Computed values

According to HSE06, Na2Sn2Se3 (I213, No. 199) has a calculated direct gap Eg^dir of 1.30 eV and a bandgap calculated with spin–orbit coupling (SOC) of 1.05 eV. According to r2SCAN, Sc4PS2 (Cmcm) has a mass per unit volume of 3.49 g/cm^3, an energy above the convex hull of competing phases of 43 meV per atom, a cohesive energy (E_coh) of 5.32 eV per atom and a N(EF) of 0.62 per eV per atom. According to r2SCAN, Mg3Rh3Ga (I4mm, No. 107) has a shear modulus G of 67 GPa and a Young's modulus (Y) of 165 GPa. According to r2SCAN+rVV10, InAsSe (Pnma, No. 62) has an E_exf of 21.8 meV/Å^2, a depth of the highest occupied state below the vacuum level in an isolated layer of 5.563 eV, a total magnetic moment per area of an isolated single layer of 0 μB per nm², a calculated difference between the minimum direct gap and the fundamental band gap of the freestanding monolayer of 0.00 eV and a calculated ΔEg (free-standing 1L − bulk) of 0.50 eV. According to r2SCAN, HoNiGa4 (Cmcm, No. 63) has a mass per unit volume of 8.37 g/cm^3, an energy above the convex hull of competing phases of -3 meV per atom and a N(EF) of 0.29 per eV per atom. According to r2SCAN+rVV10, the (110) facet of In2MoO6 (P42/mnm, No. 136) has a valence band maximum below the vacuum level of 7.29 eV. According to r2SCAN+rVV10, InSb3Se6 (R3m) has a mass per unit volume of 5.92 g/cm^3, an energy above the convex hull of competing phases of 17 meV per atom and a cohesive energy (E_coh) of 3.10 eV per atom. According to r2SCAN, the (21-31) facet of Mg3RuO6 (R-3, No. 148) has a surface formation energy of 1.02 J/m².